Simulation summary

MgAuGa (Pnma) / DFT-r2SCAN / width of the hyperbolic range of photon energy: 0.00 eV / chroma C*: 5 / lightness L*: 80 / redness a*: 2 / yellowness b*: -4 / least plasma energy over polarisations: 5.60 eV